First-principles data

Compound; Case; Method; Remark; Isotropic ¹³C hyperfine coupling a [MHz]; Axial ¹³C hyperfine coupling b (A∥ = a + 2b) [MHz]
4H-carborundum; chromium-on-silicon substitution (CrSi), 4H polytype, charge 0, spin 1, on the quasi-cubic site of Si, about C3v symmetry, nucleus: C with 4 Si at 1.89 to 1.90 Å, 3.11 Å from the atom with the most spin; r²SCAN on HSE06 geometries; in a test radical the isotropic part was over 25% off the all-electron value; -1.04; 0.85